PbHfO₂S in P4/mmm, #123 was studied in PW91 (remark: doubtful: it includes the strain energy of another functional's geometry), where its formation energy equals -2.00 eV/atom.
Within LAK, SnGe₄Se₂Te₃ in Cm, #8 (remark: doubtful: it includes the strain energy of another functional's geometry) is found to have a formation energy of 0.05 eV/atom.